Calculated properties

Formula, Method, VBM of Sr3Ti2O7 relative to CaF2 [eV], CBM of Sr3Ti2O7 relative to CaF2 [eV]
"film of tetragonal Sr3Ti2O7(001) on cubic CaF2(110), lattice match 2", r2SCAN+rVV10 with HSE06 band edges, 3.42, -2.62